Relaxed structures from a DFT study of interstitial Ir in GaAs (F-43m)

They can include metastable forms, forms that only their symmetry keeps from distorting, and reference structures, such as a clean host or a free molecule. Many lattices were held, and may come from another functional. Learned potentials proposed many of the starting structures, and made any amorphous part.

A supercell with the defect (108 As, 108 Ga and 1 Ir atoms, charge +2, net moment 1 μB), relaxed in HSE06:
217
Lattice="0 0 -17.0037 17.0042 0 0 0 -17.0043 0" pbc="T T T"
As 1.417 -15.586 -15.585
As 7.076 -15.587 -15.597
As 12.737 -15.565 -15.618
As 4.249 -12.759 -15.594
As 9.913 -12.749 -15.594
As 15.583 -12.748 -15.59
As 1.421 -9.95 -15.617
As 7.085 -9.921 -15.59
As 12.752 -9.918 -15.591
As 4.267 -7.093 -15.606
As 9.917 -7.083 -15.59
As 15.586 -7.072 -15.583
As 7.082 -4.251 -15.581
As 12.761 -4.252 -15.586
As 1.411 -4.246 -15.58
As 4.251 -1.416 -15.584
As 9.882 -1.41 -15.624
As 15.588 -1.419 -15.583
Ga 2.85 -16.988 -14.174
Ga 14.174 -16.957 -14.222
Ga 0.002 -14.159 -14.18
Ga 5.668 -14.169 -14.176
Ga 11.326 -14.163 -14.18
Ga 2.834 -11.348 -14.177
Ga 8.499 -11.336 -14.173
Ga 14.163 -11.334 -14.172
Ga 16.978 -8.56 -14.226
Ga 5.672 -8.508 -14.174
Ga 11.321 -8.515 -14.186
Ga 2.869 -5.658 -14.209
Ga 8.5 -5.673 -14.168
Ga 14.154 -5.68 -14.155
Ga 11.268 -2.859 -14.238
Ga 0.037 -2.792 -14.159
Ga 5.661 -2.829 -14.162
Ga 8.484 0.001 -14.179
As 1.51 -7.206 -12.871
As 12.608 -1.308 -12.897
As 9.887 -15.565 -12.769
As 15.571 -15.568 -12.767
As 1.415 -12.752 -12.753
As 7.082 -12.752 -12.759
As 12.744 -12.75 -12.762
As 4.268 -9.943 -12.763
As 9.915 -9.918 -12.754
As 7.082 -7.086 -12.756
As 12.745 -7.096 -12.762
As 4.256 -15.581 -12.748
As 15.584 -9.918 -12.745
As 4.235 -4.258 -12.733
As 9.92 -4.251 -12.745
As 15.602 -4.233 -12.715
As 1.432 -1.391 -12.732
As 7.082 -1.419 -12.749
Ga 14.035 -2.554 -11.47
Ga 0.026 -16.939 -11.358
Ga 0.236 -5.793 -11.437
Ga 11.352 -5.68 -11.352
Ga 5.671 -16.998 -11.333
Ga 11.283 -16.956 -11.332
Ga 2.843 -14.159 -11.337
Ga 8.489 -14.158 -11.336
Ga 14.163 -14.153 -11.343
Ga 0.001 -11.339 -11.334
Ga 5.679 -11.343 -11.335
Ga 11.334 -11.334 -11.344
Ga 2.874 -8.548 -11.326
Ga 8.503 -8.498 -11.341
Ga 14.159 -8.491 -11.348
Ga 5.676 -5.67 -11.332
Ga 2.845 -2.796 -11.313
Ga 8.499 -2.834 -11.333
Ga 15.448 -4.32 -10.053
As 1.422 -15.57 -9.908
As 7.087 -15.588 -9.916
As 12.738 -15.567 -9.935
As 4.253 -12.749 -9.916
As 9.916 -12.748 -9.923
As 15.585 -12.749 -9.921
As 1.415 -9.917 -9.916
As 7.091 -9.919 -9.921
As 12.761 -9.919 -9.922
As 4.267 -7.101 -9.925
As 9.924 -7.072 -9.921
As 15.602 -7.049 -9.903
As 1.45 -4.303 -9.875
As 7.087 -4.251 -9.918
As 12.792 -4.226 -9.905
As 4.258 -1.408 -9.897
As 9.923 -1.419 -9.919
As 15.564 -1.347 -9.94
Ir 16.871 -2.947 -8.641
Ga 14.145 -16.939 -8.476
Ga 0 -14.154 -8.5
Ga 5.645 -14.194 -8.501
Ga 11.325 -14.159 -8.5
Ga 8.478 -11.361 -8.504
Ga 2.839 -11.336 -8.492
Ga 14.172 -11.339 -8.501
Ga 11.281 -8.56 -8.529
Ga 0.039 -8.497 -8.464
Ga 5.682 -8.513 -8.494
Ga 2.895 -5.709 -8.45
Ga 8.501 -5.665 -8.5
Ga 5.676 -2.837 -8.495
Ga 11.346 -2.79 -8.462
Ga 2.789 -0.031 -8.493
Ga 8.502 0 -8.494
Ga 14.068 -5.793 -8.268
As 1.295 -1.545 -7.208
As 4.221 -15.615 -7.087
As 9.921 -15.586 -7.085
As 15.596 -15.569 -7.078
As 1.42 -12.751 -7.082
As 7.066 -12.778 -7.087
As 12.753 -12.752 -7.087
As 4.263 -9.926 -7.081
As 9.889 -9.949 -7.082
As 15.59 -9.917 -7.088
As 1.451 -7.099 -7.052
As 7.089 -7.084 -7.084
As 15.635 -4.298 -7.056
As 4.266 -4.246 -7.068
As 9.926 -4.246 -7.091
As 7.086 -1.416 -7.083
As 12.773 -1.391 -7.068
As 12.636 -7.206 -6.993
Ga 11.332 -16.987 -5.652
Ga 2.834 -14.177 -5.668
Ga 8.495 -14.177 -5.668
Ga 14.168 -14.158 -5.659
Ga 0.009 -11.336 -5.664
Ga 5.671 -11.35 -5.664
Ga 11.329 -11.348 -5.668
Ga 8.495 -8.509 -5.666
Ga 5.681 -5.672 -5.655
Ga 2.792 -2.826 -5.712
Ga 8.503 -2.828 -5.667
Ga 14.194 -2.796 -5.657
Ga 0.008 -0.032 -5.715
Ga 5.657 -0.005 -5.669
Ga 2.863 -8.527 -5.64
Ga 14.181 -8.548 -5.628
Ga 0.055 -5.708 -5.608
Ga 11.297 -5.659 -5.633
As 1.415 -15.615 -4.281
As 7.076 -15.594 -4.257
As 4.25 -12.761 -4.252
As 9.912 -12.759 -4.253
As 7.083 -9.925 -4.251
As 12.773 -4.258 -4.267
As 4.223 -1.425 -4.279
As 9.922 -1.416 -4.251
As 12.758 -15.581 -4.246
As 15.59 -12.749 -4.249
As 1.421 -9.926 -4.24
As 12.743 -9.942 -4.234
As 4.263 -7.086 -4.24
As 9.901 -7.093 -4.235
As 15.582 -7.1 -4.236
As 1.435 -4.246 -4.236
As 7.091 -4.249 -4.249
As 15.608 -1.408 -4.245
Ga 0.001 -14.194 -2.857
Ga 5.645 -2.835 -2.857
Ga 14.172 -16.997 -2.83
Ga 5.667 -14.176 -2.836
Ga 11.33 -14.168 -2.834
Ga 2.838 -11.35 -2.831
Ga 8.5 -11.34 -2.834
Ga 14.172 -11.343 -2.823
Ga 0.008 -8.513 -2.821
Ga 5.673 -8.511 -2.829
Ga 11.332 -8.508 -2.83
Ga 2.848 -5.672 -2.822
Ga 8.496 -5.668 -2.824
Ga 14.174 -5.67 -2.826
Ga 0.006 -2.837 -2.826
Ga 11.344 -2.829 -2.841
Ga 2.833 -0.005 -2.846
Ga 8.493 -0.001 -2.839
As 4.245 -15.594 -1.426
As 9.91 -15.587 -1.427
As 15.59 -15.588 -1.415
As 1.415 -12.778 -1.437
As 7.082 -12.756 -1.421
As 12.748 -12.751 -1.42
As 4.251 -9.925 -1.419
As 9.916 -9.921 -1.417
As 15.586 -9.919 -1.411
As 1.418 -7.083 -1.413
As 7.087 -7.088 -1.415
As 12.751 -7.086 -1.421
As 9.925 -4.251 -1.42
As 15.589 -4.251 -1.416
As 4.253 -4.249 -1.411
As 1.419 -1.416 -1.417
As 7.062 -1.419 -1.44
As 12.757 -1.419 -1.42
Ga 2.834 -14.177 -0.007
Ga 8.498 -14.17 -0.005
Ga 14.17 -14.158 -0.013
Ga 17.003 -11.361 -0.024
Ga 5.668 -11.341 -0.002
Ga 11.333 -11.336 -0.003
Ga 2.836 -8.509 -0.008
Ga 8.501 -8.505 -0.001
Ga 14.166 -8.497 0
Ga 0.002 -5.665 -0.002
Ga 5.678 -5.668 -0.006
Ga 11.339 -5.673 -0.002
Ga 2.835 -2.828 0.001
Ga 8.475 -2.832 -0.027
Ga 14.174 -2.834 -0.004
Ga 0.008 0 0
Ga 5.663 -0.001 -0.009
Ga 11.327 0.001 -0.018
